r2SCAN meta-GGA gives Ni3Ge4 (C2/m) a formation energy of -0.19 eV per atom.

r2SCAN meta-GGA predicts that GeK3 (#1) has a calculated band gap of 0.00 eV.